Computed values

Q: What does hybrid DFT (HSE06) give for a V_Pt⁰ center in Cu3Pt4W [C2/m, No. 12] (simulation box of 32 atoms)?
A: The electronic density of states near the Fermi level (within about 0.4 eV) is 0.371 states/eV per atom.

Q: What does DFT-PBEsol give for a neutral Si vacancy in CaRhNiSi2 [I-4m2] (25-atom cell)?
A: The electronic density of states near the Fermi level (within about 0.4 eV) is 0.543 states/eV per atom.

Task: estimate the HISS result for Y4GaTeSe2 [P2/m].
Answer: electronic density of states near the Fermi level (within about 0.4 eV) 0.295 states/eV per atom

Q: What does hybrid DFT (HSE06) give for GaIr2Ti [I4/mmm, No. 139]?
A: The electronic density of states near the Fermi level (within about 0.4 eV) is 0.196 states/eV per atom, the G_Hill is 130.5 GPa, the Hill Young's modulus EH is 335.6 GPa, the Hill-averaged Poisson ratio is 0.285, the longitudinal sound velocity vl (polycrystalline) is 5.443 km/s and the speed of sound (shear waves, polycrystal) is 2.982 km/s.

Q: What does DFT (r2SCAN) give for a Hf_Sc⁰ center in HfScN [P3m1, No. 156] (simulation box of 27 atoms)?
A: The electronic density of states near the Fermi level (within about 0.4 eV) is 0.659 states/eV per atom.

Task: estimate the r2SCAN+SOC result for Pt3Ba2 [C2/c, No. 15].
Answer: electronic density of states near the Fermi level (within about 0.4 eV) 0.355 states/eV per atom

Q: What does SOGGA give for a V_Ba⁰ center in Nb4Ba3O12 [Im-3m, No. 229] (simulation box of 38 atoms) (remark: doubtful: the k-mesh, or the interpolation on it, may be too coarse)?
A: The electronic density of states near the Fermi level (within about 0.4 eV) is 0.152 states/eV per atom.

Task: estimate the r2SCAN+SOC result for a Cu_Au center (next to 4 Au, 6 Pd and 2 Sc) in Au5Pd5Sc2 [C2/m, No. 12] (1 out of 15).
Answer: electronic density of states near the Fermi level (within about 0.4 eV) 0.307 states/eV per atom

Task: estimate the DFT-PBEsol result for Al2In4N3P3 [Cm, No. 8].
Answer: electronic density of states near the Fermi level (within about 0.4 eV) 0.110 states/eV per atom

Q: What does DFT (r2SCAN) give for a V_Al⁰ center (next to 9 Al, 1 Ru and 2 Y) in Al11RuY [P-1, No. 2] (simulation box of 26 atoms)?
A: The electronic density of states near the Fermi level (within about 0.4 eV) is 0.369 states/eV per atom.

Q: What does hybrid DFT (HSE06) give for a neutral Ni-on-Sb antisite (5-fold site) in La2Pd4NiSb3 [P-4m2] (30-atom cell)?
A: The electronic density of states near the Fermi level (within about 0.4 eV) is 0.499 states/eV per atom.

Q: What does HISS give for a Zn_Co center in Pt3Co [I4/mmm, No. 139] (1 out of 8)?
A: The electronic density of states near the Fermi level (within about 0.4 eV) is 0.490 states/eV per atom, the spin polarization near the Fermi level is -44.06 %, the net spin magnetisation per cell is 28.89 μB and the maximum local spin moment is 2.525 μB.

Q: What does v2-sregTM give for orthorhombic Cu2GeSe3 [Imm2]?
A: The electronic density of states near the Fermi level (within about 0.4 eV) is 0.182 states/eV per atom.

Q: What does DFT-PBEsol give for a V_Hf⁰ center in Hf2Be17 [R-3m, No. 166] (simulation box of 38 atoms)?
A: The electronic density of states near the Fermi level (within about 0.4 eV) is 0.182 states/eV per atom.

Q: What does HSE12s give for chromium gallium carbide MAX phase [P6_3/mmc, No. 194]?
A: The electronic density of states near the Fermi level (within about 0.4 eV) is 0.335 states/eV per atom.

Task: estimate the AM05 result for PtRh2 [Pnma, No. 62].
Answer: electronic density of states near the Fermi level (within about 0.4 eV) 1.579 states/eV per atom

Task: estimate the SG4 result for In3Ir [P4_2/mnm, No. 136].
Answer: electronic density of states near the Fermi level (within about 0.4 eV) 0.315 states/eV per atom

Q: What does r2SCAN+SOC give for a Ge_Ga center (next to 6 Ga, 3 Nb and 3 V) in Ga2VNb3C2 [P3m1, No. 156] (1 out of 8)?
A: The electronic density of states near the Fermi level (within about 0.4 eV) is 0.451 states/eV per atom.

Task: estimate the r2SCAN+SOC result for Al6CuLa2Si4 [R-3m, No. 166].
Answer: electronic density of states near the Fermi level (within about 0.4 eV) 0.272 states/eV per atom

Task: estimate the r2SCAN+SOC result for a Sc_i⁰ center in Pd5ScSi [P4/mmm, No. 123] (simulation box of 28 atoms).
Answer: electronic density of states near the Fermi level (within about 0.4 eV) 0.172 states/eV per atom

Task: estimate the r2SCAN+SOC result for Ga3Ir2La2 [C2/m, No. 12].
Answer: electronic density of states near the Fermi level (within about 0.4 eV) 0.528 states/eV per atom

Task: estimate the WC result for Fe6SiGe2 [P-62m, No. 189].
Answer: electronic density of states near the Fermi level (within about 0.4 eV) 0.735 states/eV per atom, spin polarization near the Fermi level -59.68 % and maximum local spin moment 2.254 μB

Q: What does DFT-PBEsol give for HfW3N2 [P4mm]?
A: The electronic density of states near the Fermi level (within about 0.4 eV) is 0.321 states/eV per atom.

Task: estimate the r2SCAN+rVV10 result for Ta2PtTe5Se [Cm, No. 8].
Answer: electronic density of states near the Fermi level (within about 0.4 eV) 0.212 states/eV per atom and alloy formation enthalpy from the C2/m parent compounds PtTa2Se6 and PtTa2Te6 7.647 meV/atom